We ran SevenNet-l3i5 (machine-learned potential) on MoV3O8 in C2/m (+0.75% biaxial strain parallel to (001)) and found that its strain energy is 3.403 meV atom⁻¹ and its mean biaxial stress (tension positive) is 0.605 GPa.
We ran MACE-MPA-0 (machine-learned potential) on LaRhGe3 in I4mm (-3% biaxial strain parallel to (110)) and found that its strain energy is 18.73 meV atom⁻¹ and its mean biaxial stress (tension positive) is -5.021 GPa.
We ran EAM (force field) on Fe2PtNi9 in P4/mmm (uniaxially strained by +2% along [100]) and found that its strain energy is 1.532 meV atom⁻¹ and its uniaxial tensile stress (negative in compression) is 2.270 GPa.
When anatase hafnium(IV) oxide (+1% biaxial strain parallel to (001)) is calculated with PBEsol, the strain energy is 2.445 meV atom⁻¹ and the mean biaxial stress (tension positive) is 2.995 GPa.
When Cd2Zn6SeS5Te2 in Cmm2 (-1% biaxial strain in the (001) plane) is calculated with PET-OMAD-S (machine-learned potential), the strain energy is 0.910 meV atom⁻¹ and the mean biaxial stress (tension positive) is -0.661 GPa.
We ran SevenNet-0 (machine-learned potential) on Ga5AlPAs5 in P3m1 (+1.5% axial strain along [1-100] at fixed cross-section) and found that its strain energy is 1.620 meV atom⁻¹ and its uniaxial tensile stress (negative in compression) is 1.474 GPa.
We ran Tersoff (force field) on lonsdaleite germanium (+3% axial strain along [11-20] at fixed cross-section) and found that its strain energy is 9.574 meV atom⁻¹ and its uniaxial tensile stress (negative in compression) is 4.430 GPa.
We ran MACE-MPA-0 (machine-learned potential) on MnFe3Pt2Pd2 in Pmmm (uniaxially strained by -2.4% along [100]) and found that its strain energy is 2.648 meV atom⁻¹ and its uniaxial tensile stress (negative in compression) is -2.293 GPa.
When perovskite lanthanum indium oxide (+1% biaxial strain parallel to (001)) is calculated with PET-MAD-S 1.6 (machine-learned potential), the strain energy is 1.878 meV atom⁻¹ and the mean biaxial stress (tension positive) is 2.122 GPa.
When EuZn2Ge2 in P4/nmm (+1.5% shear strain between [110] and [001]) is calculated with CHGNet 0.3.0 (machine-learned potential), the strain energy is -0.120 meV atom⁻¹ and the shearing stress is 0.059 GPa.
We ran MACE-MPA-0 (machine-learned potential) on MnFe7B4 in Cmm2 (+2.4% biaxial strain in the (001) plane, other dimensions held) and found that its strain energy is 16.23 meV atom⁻¹ and its mean biaxial stress (tension positive) is 11.46 GPa.
We ran rSCAN on ordered In0.5Al0.5Bi in P-4m2 (+1.6% biaxial strain parallel to (001)) and found that its strain energy is 3.014 meV atom⁻¹ and its mean biaxial stress (tension positive) is 0.866 GPa.
When Ru2RhCo in Pmm2 (+3% biaxial strain in the (001) plane) is calculated with PBEsol (remark: doubtful), the strain energy is 39.48 meV atom⁻¹.
When CoCu3Al3 in Imm2 (+2.25% biaxial strain parallel to (100)) is calculated with MACE-MPA-0 (machine-learned potential), the strain energy is 7.637 meV atom⁻¹ and the mean biaxial stress (tension positive) is 4.229 GPa.
When PdNi6Al in P4/mmm (+1.6% biaxial strain in the (001) plane, other dimensions held) is calculated with PET-OMat-S (machine-learned potential), the strain energy is 7.181 meV atom⁻¹ and the mean biaxial stress (tension positive) is 5.957 GPa.
When Ta2Se8I in I422 (-0.8% biaxial strain parallel to (001)) is calculated with PET-OMat-S (machine-learned potential), the strain energy is 0.371 meV atom⁻¹ and the mean biaxial stress (tension positive) is -0.270 GPa.
When NbTi3O8 in Pmm2 (-1.2% biaxial strain parallel to (010)) is calculated with r2SCAN, the strain energy is 3.362 meV atom⁻¹ and the mean biaxial stress (tension positive) is -2.398 GPa.
When SnGeSi14 in P-42m (+1.6% biaxial strain in the (001) plane) is calculated with PET-OMat-S (machine-learned potential), the strain energy is 4.854 meV atom⁻¹ and the mean biaxial stress (tension positive) is 2.228 GPa.
When a two-dimensional (2D) nanosheet of ordered Hf0.8Zr0.2Se2 (biaxial in-plane strain ε = +4.8%) is calculated with PBEsol, the strain energy is 43.70 meV atom⁻¹ and the average in-plane stress (tensile positive) is 3.342 N/m.
When Fe2CoMn in R3m (-1.5% biaxial strain parallel to (0001)) is calculated with MEAM (force field), the strain energy is 5.206 meV atom⁻¹ and the mean biaxial stress (tension positive) is -4.905 GPa.
We ran PBE on ordered GaP0.5Sb0.5 in P-4m2 (-1.2% biaxial strain parallel to (001)) and found that its strain energy is 2.486 meV atom⁻¹ and its mean biaxial stress (tension positive) is -1.246 GPa.
We ran MACE-MPA-0 (machine-learned potential) on chalcopyrite CuGaSe2 in I-42d (+2.4% biaxial strain in the (001) plane, other dimensions held) and found that its strain energy is 9.835 meV atom⁻¹ and its mean biaxial stress (tension positive) is 2.729 GPa.
When PtNi3Al4 in R3 (uniaxially strained by +0.5% along [0001]) is calculated with PET-OMAD-S (machine-learned potential), the strain energy is 0.164 meV atom⁻¹ and the uniaxial tensile stress (negative in compression) is 0.857 GPa.
We ran MEAM (force field) on Pt3Al7 in Im-3m (-3% biaxial strain parallel to (110)) (remark: doubtful: the cells may differ in a second way, such as a distortion that only some of them made, so their differences needn't come from the stated change) and found that its strain energy is -100.4 meV atom⁻¹ and its mean biaxial stress (tension positive) is 0.360 GPa.